Computed values

[PBEsol] Sc4Bi4Te3Se (space group I4mm) (remark: doubtful: the cell and its end members may not have kept one structure): energy of mixing from ScBiTe and ScBiSe in the P4/nmm structure = 13.66 meV/atom
[PBEsol] Sc4Bi4TeSe3 (space group I4mm) (remark: doubtful: the cell and its end members may not have kept one structure): energy of mixing from ScBiTe and ScBiSe in the P4/nmm structure = 14.56 meV/atom